Cu2MgSiSe2Te2 in No. 5 by r²SCAN+rVV10 => ΔE_f -0.46 eV atom⁻¹
TaMo3 in No. 10 by PET-MAD-S 1.6 (machine-learned potential) => ΔE_f -0.08 eV atom⁻¹
BaLa2ZnS5 in No. 140 by SG4 => ΔE_f -1.88 eV atom⁻¹
TaNb3S8 in No. 12 by r²SCAN+D3(BJ) => ΔE_f -1.26 eV atom⁻¹
Ti4ZrC4 in No. 87 by r²SCAN+SOC => ΔE_f -0.98 eV atom⁻¹
Al3P2As in No. 119 by PET-OMAD-S+D3(BJ) (machine-learned potential) => ΔE_f -0.46 eV atom⁻¹
Sc2S3 in P-3m1 by mBEEF (remark: doubtful: it includes the strain energy of another functional's geometry) => ΔE_f -2.06 eV atom⁻¹; vs experiment: Sc2S3 (Fddd): formation enthalpy -2.4284 eV/atom (298 K)
MnCoSi4 in No. 123 by r²SCAN => ΔE_f -0.23 eV atom⁻¹
NaLi2Sb in No. 225 by PBEsol => ΔE_f -0.59 eV atom⁻¹
Cr5S4 in No. 87 by PBEsol (remark: not the ground state) => ΔE_f -0.59 eV atom⁻¹
IrCu in R-3m by HSE06 => ΔE_f 0.13 eV atom⁻¹
Ba2SrSiCl2 in No. 71 by optB88-vdW => ΔE_f -1.62 eV atom⁻¹
CaC2N2SeS in No. 2 by MACE-MPA-0+D3(BJ) (machine-learned potential) => ΔE_f -0.47 eV atom⁻¹
NbW in No. 227 by RPA@r²SCAN => ΔE_f -0.06 eV atom⁻¹
ZnGa2SeS3 in No. 8 by r²SCAN+D4 => ΔE_f -0.90 eV atom⁻¹
Nb2Ga in No. 139 by MS2 => ΔE_f -0.25 eV atom⁻¹
TiW2N3 in Cm by HSE06 (remark: doubtful: it includes the strain energy of another functional's geometry) => ΔE_f -0.80 eV atom⁻¹
Al2TaNbO8 in No. 71 by PBEsol => ΔE_f -2.93 eV atom⁻¹
Ca3GaO in No. 221 by TPSS => ΔE_f -1.41 eV atom⁻¹
Ta3Be2 in P4/mbm by r²SCAN (remark: doubtful: it includes the strain energy of another functional's geometry) => ΔE_f -0.20 eV atom⁻¹
CaInAlF6 in No. 149 by LDA => ΔE_f -3.39 eV atom⁻¹
Cd2Mg5O7 in No. 160 by MACE-MPA-0+D3(BJ) (machine-learned potential) => ΔE_f -2.31 eV atom⁻¹
CaAl2Se4 in No. 66 by PBEsol => ΔE_f -1.20 eV atom⁻¹
TiZrSnS6 in No. 8 by r²SCAN+D3(BJ) => ΔE_f -1.31 eV atom⁻¹